Computed values

Task: estimate the DFT-HSE06 result for the strontium platinum arsenide Sr3PtAs2 in R-3c, #167.
Answer: theoretical Eg^dir 1.95 eV and calculated density 5.54 g/cm3

Task: estimate the r2SCAN+rVV10 result for InSi2P in Pmn21, #31.
Answer: mean atomic volume 22.5 A^3/atom

Task: estimate the G₀W₀@r2SCAN, with spin-orbit coupling where it matters, at 300 K result for Ba3Ti3O6(BO3)2 in P-62m (start: r²SCAN, carriers: holes).
Answer: hole DOS effective mass (G0W0) 7.81 m_e

Task: estimate the optB86b-vdW result for the lithium thorium antimonide LiThSb2 in P4/nmm, #129.
Answer: calculated density 7.88 g/cm3, formation energy ΔEcp relative to the most competing phases 19 meV per atom and density of states at the Fermi level 0.32 per eV per atom

Q: What does r2SCAN+rVV10 give for the mercury cadmium telluride HgCdTe2 in Cmmm, #65?
A: The theoretical Eg^dir is 0.40 eV.

Task: estimate the DFT-HSE06 result for the zinc titanium tungsten oxide ZnTiWO6 in P3, #143.
Answer: high-frequency relative permittivity 4.67, frequency of the lowest-lying optic mode at the zone centre 130 cm⁻¹ and maximum zone-center phonon frequency with LO-TO splitting 876 cm⁻¹

Q: What does r2SCAN+DMFT at 600 K give for orthorhombic WO2 in Pnma (double counting: following, kelvin: 600)?
A: The proportion of states on the magnetic ions at the poorer edge of the DMFT band gap, defined as 0 if the gap is absent or set by a broad band is 0.00 %.

Q: What does DFT-HSE06 give for Li3Lu3Te2O12 in Ia-3d?
A: The magnetic moment is 0.00 μB per atom.

Q: What does anisotropic Eliashberg theory in PBEsol give for PdBi2 intermetallic in I4/mmm, #139?
A: The Tc obtained by solving the anisotropic Eliashberg equations is 2.9 K.
As measured, PdBi2 (I4/mmm) has a superconducting temperature of 5 K (β, single crystal, electrical resistivity).

Q: What does r2SCAN, for the best-conducting or the mean polarisation give for CuAl2 intermetallic in Immm, #71?
A: The first plasmon energy Ep (best-conducting or mean polarisation) is 16.31 eV.

Task: estimate the DD-RSH-CAM with spin-orbit coupling result for the strontium lead sulfide Sr3PbS4 in I4/mmm, #139.
Answer: theoretical Eg 1.91 eV

Task: estimate the DFT-r2SCAN result for the LaYNb2O2N4 (210) surface in Pmc21, #26.
Answer: surface energy 1.35 J m-2

Q: What does PBEsol, with the gap widened to HSE06's give for 1T-HfS2 (carriers: electrons)?
A: The high-frequency dielectric constant with the band gap corrected to the HSE06 value is 8.2 and the static dielectric constant with the band gap corrected to the HSE06 value is 30.6.

Task: estimate the r2SCAN+U result for Ni5O8 in C2/m.
Answer: calculated density 5.24 g/cm3 and formation energy ΔEcp relative to the most competing phases 88 meV per atom

Task: estimate the r2SCAN+U result for the magnesium vanadium oxide Mg6VO7 in R-3, #148.
Answer: formation enthalpy -2.91 eV/atom

Task: estimate the DFT-r2SCAN result for Y5Mg2In15Sn2N24 in P3.
Answer: calculated density 6.35 g/cm3 and atomization energy per atom 4.28 eV/atom

Task: estimate the r2SCAN+rVV10 result for the (100) surface of Sb2O(SeO3)2 in Imm2.
Answer: surface energy 0.15 J m-2

Task: estimate the r2SCAN+rVV10 result for the tin iridium fluoride Sn3IrF3 in Im-3, #204.
Answer: magnetic moment 0.00 μB per atom

Task: estimate the DFT-HSE06 result for w-InN (remark: or more).
Answer: smallest HSE06 direct gap between the first and second conduction bands near the band edge 3 eV

Task: estimate the HSE06 with spin-orbit coupling where it matters, at 300 K result for the thallium barium niobium oxide TlBa2NbO6 in R-3, #148 (carriers: electrons).
Answer: electron density-of-states effective mass (HSE06) 0.74 m_e

Task: estimate the DFT-r2SCAN result for Sr6ScGa(BO3)6 in R-3.
Answer: mean atomic volume 11.9 A^3/atom

Q: What does r2SCAN+rVV10 give for HgSn8 in Pmm2 (temperature: 300)?
A: The κph ∥ c (300 K, BTE, r2SCAN) is 1.51 W/(m·K).

Task: estimate the a model fitted to full electron-phonon transport (PBEsol, on bands fitted to HSE06's) result for SiP in P42/m (carriers: holes).
Answer: highest direction-averaged hole power factor (PF), modeled by a fit to full matrix elements 16 μW/(cm K²)

Task: estimate the DFT-r2SCAN result for the (101) face of Pt2HgCd intermetallic in I4/mmm, #139.
Answer: surface energy 1.13 J m-2